At the HSE level, Hg2Cd3MgTe6 (space group P3m1, No. 156) (uniaxial [1-100] strain of +3.6%) shows a calculated electronic band gap of 0.75 eV. According to AM05, InTaO4 (indium orthotantalate) (space group Cmmm, No. 65) ((001) plane strained biaxially by +4.5%) has a calculated electronic band gap of 2.12 eV. At the WC level, W2MoB6 (space group R-3m, No. 166) shows a calculated electronic band gap of 0.00 eV. At the HSE level, Ba6SnS8 (space group Fm-3m) shows a calculated electronic band gap of 1.91 eV. According to HSEsol, YCaGe2 (space group Amm2, No. 38) has a calculated electronic band gap of 0.00 eV. According to HISS, In3MgBa2 (space group Cm, No. 8) ((001) plane strained biaxially by +0.75%) has a calculated electronic band gap of 0.00 eV. According to LAK, ordered ZnSe0.5Te0.5 (space group P3m1, No. 156) (under an applied pressure of 0.5 GPa) has a calculated electronic band gap of 1.29 eV. When ZnSe0.5Te0.5 (alloy, F-43m) at ambient pressure is measured, the band gap is 2.3 eV. At the GW (G₀W₀@PBEsol) level, Ga2Cu3ScO6 (space group P-3m1, No. 164) shows a calculated electronic band gap of 2.17 eV. At the SCAN+rVV10 level, Sn2AgAu2 (space group P3m1, No. 156) shows a calculated electronic band gap of 0.00 eV. According to r²SCAN, Al6GaP4As3 (space group R3m, No. 160) ((11-20) plane strained biaxially by -2%) has a calculated electronic band gap of 1.44 eV. According to HSE, Co3TaTi4 (space group P4/mmm, No. 123) has a calculated electronic band gap of 0.00 eV. At the r2SCAN+rVV10 level, HgSb2 (space group P-3m1, No. 164) shows a calculated electronic band gap of 0.00 eV. At the LAK level, AuCd-type PtMo (uniaxially strained by +1% along [001], zero transverse strain) shows a calculated electronic band gap of 0.00 eV. At the HSE06+D3(BJ) level, CdI2-type hafnium(IV) sulfide shows a calculated electronic band gap of 1.84 eV. Experiment gives HfS2 (P-3m1) a band gap of 2.0 eV (indirect). At the SCAN+rVV10 level, V (vanadium metal) (space group P6/mmm, No. 191) shows a calculated electronic band gap of 0.00 eV. Experimentally, V (phase not stated) has a band gap of 0 eV (metallic, no gap). According to r²SCAN, PdP2O6 (space group Pmna) (+3% uniaxial strain along [100]) has a calculated electronic band gap of 2.10 eV.